Computed values

[rev-vdW-DF2] SiHF/CoSi2(110) with mixed Co/Si termination: shortest bond from adsorbate Si to surface Co = 2.23 Å, shortest bond from adsorbate Si to surface Si = 2.40 Å, F-Si bond length within the adsorbate = 1.62 Å, Si-H bond length within the adsorbate = 1.49 Å